Calculated properties

orthorhombic zinc diselenite in Pbcn
functional: DFT-r2SCAN
density: 4.69 g/cm³
energy above competing phases: -6 meV/atom
cohesive energy: 3.61 eV/atom

rhombohedral lithium bifluoride in R-3m
functional: r²SCAN+rVV10
density: 2.34 g/cm³
energy above competing phases: -18 meV/atom
cohesive energy: 3.92 eV/atom
experiment: density = 2.22 g/cm³